Calculated properties

[r2SCAN linear response, Monte Carlo] NaFeAs (sodium iron arsenide) [No. 129]: Néel point calculated by the linear-response method = 169 K [measured: Néel temperature 41 K (spin-density-wave type magnetic transition)]
[r2SCAN linear response, Monte Carlo] Sr3Co2O5Cl2 [No. 139]: Néel point calculated by the linear-response method = 593 K
[r2SCAN linear response, Monte Carlo] SrLaFeO4 [No. 107]: Néel point calculated by the linear-response method = 377 K [measured: SrLaFeO4 (K2NiF4 type, I4/mmm): Néel temperature 380 K]
[r2SCAN linear response, Monte Carlo] Ca3Cu2O4Br2 [No. 139]: Néel point calculated by the linear-response method = 262 K
[r2SCAN linear response, Monte Carlo] KLaCuO2(CO3) [No. 100]: Néel point calculated by the linear-response method = 145 K
[r2SCAN linear response, Monte Carlo] LaAc3Fe4O12 [No. 6]: Néel point calculated by the linear-response method = 695 K
[r2SCAN linear response, Monte Carlo] VCoAs [No. 62]: Néel point calculated by the linear-response method = 595 K
[r2SCAN linear response, Monte Carlo] K2NiPdF6 [No. 123]: Néel point calculated by the linear-response method = 589 K